Calculated properties

crystal  case  functional  remark  closest O···Hf contact, O of the molecule to Hf of the surface [Å]  closest H···O contact, H of the molecule to O of the surface [Å]  Bader charge of the adsorbate [e]
amorphous HfO2 surface with an OH density of 6.7 nm⁻²  H2O adsorbed on a full inhibitor layer of hexamethyldisilazane (bound by SiMe3(NHSiMe3) + H* → SiC3H9* + SiC3H11N; 2.5 per nm²), 1.19 nm² supercell  r²SCAN+rVV10  one patch of a glass that a learned potential made  2.38  1.83  -0.01